Computed values

Calculations on the PtTeSe/WTeS vdW heterojunction with HSE06 with r2SCAN's spin-orbit shift yield a calculated lower sheet's gap of 1.649 eV and a calculated upper sheet's gap of 1.131 eV.

With r2SCAN+rVV10 with HSE06 band edges, we obtain for Pnma La2TiO5(010) on Fm-3m Cs2TeBr6(100) a valence offset (film less substrate) of -0.81 eV and a conduction offset (film less substrate) of 1.85 eV.

With r2SCAN with hybrid band edges, we obtain for the interface between a-Ga0.7Al0.3O1.5 and 4H-SiC (remark: a learned potential made the glass; this method failed a lab check: barrier for electrons) an electron barrier of -0.506 eV.

With DFT (r2SCAN), we obtain for amorphous Sc0.5Si0.5O1.5N0.17 on 4H-SiC (remark: a learned potential made the glass) an insulator density of 2.927 g/cm³ and an insulator's optical permittivity of 3.142.